PtSnS (platinum tin sulfide) in P213 / r2SCAN meta-GGA / Pt–S nearest-neighbor distance 2.51 Å / Sn–S nearest-neighbor distance 2.54 Å